Computed values

Formula & Space group & Case & Method & Remark & Result \\
\hline
half-Heusler ZrRhSb & - & biaxially strained by +1% in the (110) plane & DFT-PBEsol & - & volume per atom 20.6 Å³/atom \\
Sc4Pd3PtBi4 & P-43m, cubic & - & DFT-PBEsol & - & mass per unit volume 9.562 g/cm^3; avg. NN distance rNN 2.765 angstrom; lattice constant a 6.429 angstrom; average Sc-site bond length (4 nearest neighbors) 2.784 angstrom \\
SrRhAl4Si2 & P4/mmm, tetragonal & - & PET-OMAD-S (machine-learned potential) & - & frequency of the lowest Γ-point optical mode (negative values denote imaginary frequencies) 96.91 cm^-1 \\
Mg2ZnCdHf2O8 & Imm2 & - & SevenNet-l3i5 (machine-learned potential) & - & ΔEf -2.61 eV atom⁻¹ \\
1T-titanium disulfide & - & uniaxially strained by -1% along [11-20] & HSE06+D3(BJ) & without LO-TO splitting & highest Γ-point phonon frequency 419 cm^-1 \\
Au2Ga2Te3Se & C2 & -2.4% biaxial strain in the (001) plane & SevenNet-l3i5 (machine-learned potential) & - & strain energy per atom 5.161 meV atom⁻¹; ⟨σ∥⟩ (tension positive) -1.147 GPa \\
BaMg2O3 & Immm & at 4 GPa & PET-MAD-S 1.6 (machine-learned potential) & - & volume per atom 12.7 Å³/atom \\
Ba2ZnAl7 & P-4m2, tetragonal & - & revTPSS & - & computed Eg 0.00 eV \\